Computed values

1. Co7Pt [Fm-3m], (211) surface: r²SCAN surface energy 2.4 J/m²
2. orthorhombic CuMnAs (112) [Pnma]: r²SCAN surface energy 0.8 J/m²
3. Be2AlF7 [R-3], (0001) surface: r²SCAN (remark: may be polar) surface energy 2.0 J/m²
4. monoclinic Te8S (110) [C2]: r2SCAN+rVV10 surface energy 0.2 J/m²